Task: estimate the PBEsol result for Pt2Pd3Ge2Si3 [P3m1, trigonal] (at 2.5 GPa).
Answer: electronic density of states near the Fermi level (within about 0.2 eV) 0.395 states/eV per atom

Q: What does PBEsol give for FeCoPdAu [Pmmm] (on the lattice of FeCoPdNi)?
A: The electronic density of states near the Fermi level (within about 0.2 eV) is 0.783 states/eV per atom, the mean Fermi velocity ⟨vF⟩ is 3.539 10⁵ m/s, the spin polarization P close to the Fermi level is -66.30 % and the maximum site-projected spin moment is 2.759 Bohr magnetons.

Task: estimate the LDA (VWN) result for VWCrN3 [P3m1, trigonal] (lattice fixed to that of TaWCrN3) (remark: doubtful: the result may owe much to the strain of another method's geometry).
Answer: spin polarization P close to the Fermi level 72.25 % and maximum site-projected spin moment 1.459 Bohr magnetons

Task: estimate the PET-OMat-S (machine-learned potential) result for corundum-type vanadium trioxide [R-3c, rhombohedral] (uniaxial [0001] strain of +3%).
Answer: ΔE vs. the undeformed cell 5.177 meV per atom and uniaxial stress (tension positive) 5.428 GPa

Task: estimate the PBEsol result for FeRhPtAl [Pmmm, orthorhombic].
Answer: distance from rhodium to the furthest atom in its first coordination sphere 2.825 Å

Task: estimate the LDA result for GeSiN2O [P2_1, monoclinic] (biaxially strained by +1.2% in the (001) plane) (remark: doubtful).
Answer: reciprocal of the direction-averaged inverse hole effective mass 4.828 mₑ

Q: What does PBEsol give for SnSi2O6 [C2, monoclinic] (lattice fixed to that of GeSi2O6)?
A: The calculated Eg is 3.32 eV.

Task: estimate the AM05 result for TaNb4C5 [R-3m, rhombohedral] (at 12 GPa) (remark: doubtful).
Answer: electronic density of states near the Fermi level (within about 0.2 eV) 0.348 states/eV per atom